DFT results

We ran transition-state theory on ωB97M-V//r²SCAN+rVV10 on the reaction O-H* + Ru(cymene)(chd) → O-Ru(cymene)(chd·H)* (Ru(cymene)(chd) = (1,3-cyclohexadiene)(p-cymene)ruthenium) on β-Si$_{3}$N$_{4}$(0001) with 6.0 OH/nm² and 6.0 NH/nm² (1.50 nm² surface unit cell, gas-phase pressure of 10 Pa) (remark: r2SCAN+rVV10 missed its lab check on sticking probabilities; a lower path may exist; the product can fall back, so it assumes a further step that takes 1 s; the slab has a lower form) and found that its log10 of the net rate per site in s⁻¹ at 150 °C, ignoring competing reactions is -12.0, its log10 of the net rate per site in s⁻¹ at 250 °C, ignoring competing reactions is -12.8, its log10 of the net rate per site in s⁻¹ at 350 °C, ignoring competing reactions is -13.4 and its log10 of the net rate per site in s⁻¹ at 450 °C, ignoring competing reactions is -13.8.